Task: estimate the DFT (PBE) result for ordered MoS0.5Se1.5 (P-3m1, No. 164) (P-3m1 configuration, 20% heteroatomic pairs) (remark: doubtful: it includes the strain energy of another functional's geometry).
Answer: formation energy -0.7 eV/atom

Q: What does DFT (PBEsol) give for Cd2InAsO2 (I4/mmm, No. 139)?
A: The formation energy is -0.6 eV/atom.

Q: What does SevenNet-0 (machine-learned potential) give for SrRuO3 (Imma, No. 74)?
A: The formation energy is -1.8 eV/atom.

Task: estimate the PET-OMat-S (machine-learned potential) result for Zr2PbSi3 (C2/m, No. 12).
Answer: formation energy -0.4 eV/atom

Q: What does DFT (r2SCAN) give for W3Co8Al (R3m, No. 160) (remark: doubtful: it includes the strain energy of another functional's geometry)?
A: The formation energy is 0.1 eV/atom.

Q: What does DFT (PBEsol) give for Ti4NbN5 (Immm, No. 71)?
A: The formation energy is -1.8 eV/atom.

Task: estimate the PET-OMAD-S (machine-learned potential) result for ordered HgSe0.2Te0.8 (R3m, No. 160).
Answer: formation energy -0.1 eV/atom

Task: estimate the SevenNet-0 (machine-learned potential) result for InGaNSb (Pmm2, No. 25) (remark: doubtful: it relaxed to a cell whose proportions differ from the given one's by over 8%).
Answer: formation energy 0.1 eV/atom

Q: What does LAK give for ordered Cd0.25Zn0.75Te (Cm, No. 8) (remark: doubtful: it includes the strain energy of another functional's geometry)?
A: The formation energy is -0.6 eV/atom.

Q: What does DFT (LDA) give for MnLi (Pm-3m, No. 221) (remark: doubtful: it includes the strain energy of another functional's geometry)?
A: The formation energy is 0.8 eV/atom.

Task: estimate the DFT (LDA) result for ordered Mg0.5Zn0.5SnO2 (P4mm, No. 99) (remark: doubtful: it includes the strain energy of another functional's geometry).
Answer: formation energy -1.8 eV/atom

Task: estimate the MACE-MPA-0 (machine-learned potential) result for Nb3TiO8 (P-43m, No. 215).
Answer: formation energy -2.6 eV/atom

Task: estimate the DFT (PBE) result for VWO5 (Pmn21, No. 31).
Answer: formation energy -2.2 eV/atom

Task: estimate the DFT (PBEsol) result for Cu2NiSnS4 (Fmm2).
Answer: formation energy -0.4 eV/atom

Q: What does DFT (PBEsol) give for Sr2RuNbO6 (P4/mbm, No. 127)?
A: The formation energy is -2.5 eV/atom.

Task: estimate the DFT (r2SCAN) result for CSiO4 (I41md, No. 109) (remark: doubtful: it includes the strain energy of another functional's geometry).
Answer: formation energy -2.0 eV/atom